Fm-3m Mg2Si(111) on Fm-3m Xe(111) was studied in r2SCAN+rVV10, where its work of separation equals 0.161 J/m², its shortest nearest-neighbour distance across the interface equals 3.43 Å and its interfacial dipole shift equals 0.801 eV. Tl deposited on InP(100) was studied in r2SCAN, where its interface energy equals 0.750 J/m². cubic NaF(100) grown on cubic KCl(100), lattice match 2 was studied in r2SCAN+rVV10, where its work of separation equals 0.215 J/m², its shortest nearest-neighbour distance across the interface equals 2.88 Å and its interfacial dipole shift equals 0.226 eV. Within r2SCAN+rVV10 with HSE06 band edges, orthorhombic PbZrO3(011) with an orthorhombic Ag3Sn(001) overlayer (remark: this method failed a lab check: a barrier's change between two metals on one substrate) is found to have an n-type barrier height of 0.802 eV and a p-type barrier height of 2.73 eV. the Be3Ti/a-ZrO2 interface was studied in r2SCAN with HSE06 band edges (remark: a learned potential made the glass; doubtful), where its p-type barrier height equals 4.07 eV. Cr3Si deposited on ZnSe(110) was studied in r2SCAN, where its interface energy equals 2.34 J/m². Within r2SCAN+rVV10 with HSE06 band edges, F-43m ZnTe(110) on F-43m CdSe(110), fit 2 is found to have a ΔE_v (ZnTe relative to CdSe) of 0.764 eV and a ΔE_c (ZnTe relative to CdSe) of 1.41 eV. In the lab, the interface of ZnTe with CdSe shows a conduction band offset of 1.35 eV (ZnTe's edge is the higher, film). In the lab, the interface of ZnTe with CdSe (zincblende) shows a valence band offset of 0.64 eV (in size, film, type II alignment, x-ray photoelectron spectroscopy). Within r2SCAN, the (114) surface of orthorhombic Mo3Ti [Immm] is found to have a specific surface energy of 3.05 J/m².